Calculated properties

Al0.6875Ga0.3125As0.5625P0.4375/Al0.1875Ga0.8125As0.125P0.875 on GaAs(001) was studied in HSE06+SOC, where its electron barrier from the first layer into the second equals -0.0161 eV, its hole barrier from the first layer into the second equals -0.179 eV, its theoretical first layer's gap equals 1.89 eV and its theoretical second layer's gap equals 1.69 eV.